DFT results

Crystal	System	Theory	Remark	Result
RuO* dissociation to Ru* and O* on the Ru(0001) surface	-	optB88-vdW//rev-vdW-DF2	the same calculation in rev-vdW-DF2 missed its lab check	ETS − EIS, with the adsorbed reactant as initial state 0.33 eV
H-terminated Si(100)-(2×1), one H per surface dimer atom	reaction Si-H* + Hf(MeCp)2Me(OMe) → Si-Hf(MeCp)2Me* + MeOH (Hf(MeCp)2Me(OMe) = methoxo(methyl)bis(methylcyclopentadienyl)hafnium), 1.18 nm² cell, gas at 10 Pa	transition-state theory on r2SCAN+rVV10	this method missed its lab check on sticking probabilities; a lower path may exist; the saddle may be that of another motion; with estimated vibrations	log₁₀ of the Arrhenius prefactor for the surface reaction starting from the adsorbed state, in s⁻¹, at 250 °C 11.6; log10(k/s⁻¹) from the adsorbed state at 250 °C -2.8
the second intermediate in the aqueous cleavage of the Zn-O bond of Zn(OH)(H2O)2-OGa(OH)2(H2O) (a cluster model of an oxide of In, Ga, Zn or Sn, such as IGZO or ITO) by oxalic acid	3 further explicit waters, etchant at 1 mol/L, a path on which the metal first binds the new group; at this point: with the bond whole and a new group other than water on the metal	ωB97M-V/SMD//B3LYP-D4	-	Zn-O Wiberg bond order (bond to the leaving group) 0.14; IAO charge on the central Zn atom 1.57 e; leaving-oxygen IAO charge -0.95 e
bond scission in a free SiH2(NH2)2 molecule to form SiH2(NH2) and NH2	-	CCSD(T)//ωB97X-D3(BJ)	not checked against measurements	energy required to break the bond at T = 0 K 4.56 eV